Q: What does r2SCAN on an unrelaxed geometry taken from a crystal give for gaseous Mo2Cl10 (from the crystal with space group P21/c, Z = 4 per primitive cell)?
A: The energy of the broken-symmetry S = 0 state relative to the S = 1 state is 0.0 kJ/mol, the energy of S = 0 above S = 1 is 72 kJ/mol, the energy of S = 2 above S = 1 is 170 kJ/mol and the energy of S = 3 above S = 1 is 344 kJ/mol.